Al2O3-covered 4H-SiC(0001), Al atom (bonded to 4 O at 1.78 to 1.86 Å; 5.3 Å into the amorphous Al2O3 from the interface at the C face (000-1) of 4H-SiC) in a stack
functional: PBEsol ΔSCF on HSE06 geometries
remark: atoms' shifts narrowly missed their lab check; one small model of the interface; the frozen core made Al's shifts 12% off in test molecules
Al 2p chemical shift from the average binding energy in the bulk-like region of the amorphous Al2O3: 0.51 eV
initial-state (IS) term of the Al 2p core-level shift (CLS) with the mean line inside the amorphous Al2O3 taken as zero: 0.48 eV
final-state term of ΔE_B(Al 2p) relative to the mean line inside the a-Al2O3: 0.03 eV

bulk SnF4 (I4/mmm), etch reaction SnF4(s) + HCl(g) → SnF3Cl(g) + HF(g)
functional: rev-vdW-DF2//r²SCAN+rVV10
remark: only r2SCAN+rVV10 has a lab check's verdict
energy of the overall reaction per atom removed: 1.05 eV

hydroxylated (0001) surface of α-Al2O3 with a bridging OH density of 15.3 nm⁻², F atom (in F3Sn; bonded to Sn; accepting an H bond from O; one of 3 alike) of reacted SnF4 (split into F3HOSn (with OH from the slab, on O) and F (on Al)), θ = 0.73 nm⁻²
functional: PBEsol ΔSCF on r²SCAN+rVV10 geometries
remark: its lab check passed, but had no case like this; other products may be lower
F 1s binding energy (referenced to the vacuum level of the adsorbate-free surface, calibrated to one measured line): 689.34 eV

amorphous In-Ga-Zn oxide (In:Ga:Zn = 2:1:2), O atom (bonded to 1 In and 3 Zn; 3.12 Å from the defect) at an O vacancy holding one H (charge +1; as H on metal; the missing O was bonded to 1 In, 1 Ga and 2 Zn; nearest metals Zn at 2.0 Å, Zn at 2.0 Å, Ga at 2.2 Å, In at 2.9 Å and Zn at 3.1 Å)
functional: r2SCAN
remark: not checked against measurements; a learned potential made the glass; includes a lasting rearrangement of the glass; without the cell's charged background, about 0.2 eV higher per unit of positive charge; with the core hole its sign may differ
initial-state ΔBE(O 1s) vs. the O mean in the defect-free film: 0.54 eV
ΔE_B(O 1s, initial state) with respect to the same site in the defect-free cell: 0.37 eV

delta-Al3Ni2 (P-3m1, #164), single-crystalline, specularity parameter p = 0, average over crystal orientations
functional: RPBE + a Boltzmann size-effect model
remark: not checked against measurements; its bulk resistivity comes from a calculation that missed its lab check
ρ_film (5 nm, 295 K): 19.0 μΩ cm
ρ_film (10 nm, 295 K): 13.0 μΩ cm
ρ_film (20 nm, 295 K): 9.55 μΩ cm
ρ_film (50 nm, 295 K): 7.31 μΩ cm

beta-N4Si3, complex formed by carbon at the silicon position and phosphorus at the silicon position (CSi–PSi), charge 0, spin 1/2, about C1 symmetry, nucleus: Si with 4 N at 1.75 to 1.78 Å, 2.99 Å from the atom with the most spin
functional: DD-PBE0 on HSE06 geometries
Voronoi spin population of the atom: 0.024 electrons

α-cristobalite SiO2(101) with 4.9 single silanols per nm², reaction O-SiMe3* + Sn(NMe2)4 → O-Sn(NMe2)3* + SiMe3(NMe2) (inhibitor's displacement; following O-H* + SiMe3(NMe2) → O-SiMe3* + HNMe2; the grafted Si is bonded to one O of the surface), 1.63 nm² cell
functional: RPBE//r²SCAN+rVV10
remark: not checked against measurements
adsorption energy before reaction (negative if bound): 0.15 eV
reaction energy from separated reactants to separated products: 0.16 eV
reaction energy at the most stable site found, from separated reactants to separated products: 0.09 eV
reaction energy from separated reactants to adsorbed products, before desorption: 2.30 eV

V_O defect in the interface region of a-Al2O3 on a-InGa3Zn2O8, 0.3 Å from interface 1 on the amorphous InGa3Zn2O8 side
functional: HISS
remark: one site in one model; shallow levels aren't counted; includes a wider rearrangement of the stack; a lower structure may be missing
lowest-formation-energy charge state with the Fermi level at the valence band edge of amorphous InGa3Zn2O8: 2 e
stable charge q with the Fermi energy at the amorphous InGa3Zn2O8 conduction-band edge: 0.00 e

a-InGaZnO (In:Ga:Zn = 3:2:1), In atom (bonded to 5 O; 2.55 Å from the defect) at interstitial H (charge -1; as a hydroxyl; nearest metals In at 2.6 Å, In at 2.7 Å, In at 2.9 Å, In at 2.9 Å and Ga at 3.2 Å)
functional: HSE06 on r²SCAN geometries
remark: such values missed their lab check, which had only other elements; a learned potential made the glass; it may ionize in a larger cell; metals trap two of the electrons, and in HSE06 such forms are almost never as stable as charge +1; the sign means little, as η is near 1
C_Q (e²qQ/h) of ¹¹⁵In: 137 MHz

perovskite LaErO3, stress-free, space group Pnma, pseudocubic axes a ≤ b ≤ c
functional: LDA
remark: not checked against measurements
average bond angle at anions shared by neighboring octahedra: 140.3 °
greatest deviation of any interaxial angle from 90°: 1.9 °

amorphous CaMgSi2O6, reaction Si-O + H2O → Si-OH + H-O of one molecule with one Si-O bond, at one 1.62 Å bond picked as typical, with the attacked Si bonded to 4 O, and the leaving O to 1 Si and 2 Ca at angles of 94° and 108° to the bond
functional: r²SCAN+rVV10
remark: a learned potential made the glass; other bonds change too
zero-point energy correction to the pre-reaction complex energy (relative to the free gas and the empty glass): 0.14 eV
ZPE-corrected minus uncorrected reaction energy (both measured from the free gas and the empty glass): 0.10 eV

bare (001) surface of the monoclinic polymorph of HfO2, ordered monolayer of the thiol C6H6S (R-SH → RS* + H*, R = phenyl, H* on a surface anion)
functional: BEEF-vdW on rev-vdW-DF2 geometries
remark: not checked against measurements; a small difference, which magnifies errors; at one density or more, includes a rearrangement of the surface
reaction energy per additional molecule as coverage goes from 2.53 to 3.79 nm⁻² (negative if favourable): -0.3 eV

an isolated pair of neutral K and Ca atoms, lowest electronic state found, spin-unrestricted
functional: scalar-relativistic r²SCAN
remark: spin-contaminated, so the true ground state's may differ
excess of α over β electrons at an interatomic distance of 0.45 Å: 1

OH-terminated a-WO3 (4.1 OH/nm²) as a model for tungsten native oxide, reaction O-H* + Ru(acac)3 → O-Ru(acac)2* + Hacac (Ru(acac)3 = tris(acetylacetonato)ruthenium), cell footprint 1.46 nm², gas pressure set to 10 Pa
functional: transition-state theory on HSE06-D3(BJ)//r²SCAN+rVV10
remark: r2SCAN+rVV10 missed its lab check on sticking probabilities; a higher saddle may lie on the way; an unconfirmed saddle; one patch of a glass that a learned potential made
Arrhenius activation energy of the surface reaction starting from the adsorbed state at 250 °C: 0.55 eV
log10 of the rate constant from the adsorbed state in s⁻¹ at 250 °C: 6.9
log10 of the reaction probability per impingement at T = 250 °C: -0.2

Ne–S pair (neutral atoms, isolated), lowest state found, E(AB) − E(A) − E(B)
functional: scalar-relativistic r²SCAN
remark: not checked against measurements
E_int at R = 0.1 Å: 11831.0 eV
E_int at R = 0.125 Å: 8307.5 eV
E_int at R = 0.15 Å: 6133.4 eV
E_int at R = 0.2 Å: 3631.8 eV
E_int at R = 0.25 Å: 2289.4 eV
E_int at R = 0.3 Å: 1517.7 eV

a-InGaZnO (In:Ga:Zn = 1:1:2), O atom (bonded to 2 In, 1 Ga and 1 Zn; 2.45 Å from the defect) at an O vacancy holding one H (charge +1; as H on metal; the missing O was bonded to 1 In, 1 Ga and 2 Zn; nearest metals Zn at 1.6 Å, In at 2.0 Å, Ga at 2.5 Å, Zn at 3.1 Å and Zn at 3.3 Å)
functional: r2SCAN
remark: such values missed their lab check; a learned potential made the glass; includes a lasting rearrangement of the glass
C_Q(¹⁷O): -2.89 MHz
asymmetry parameter of the nuclear quadrupole interaction: 0.41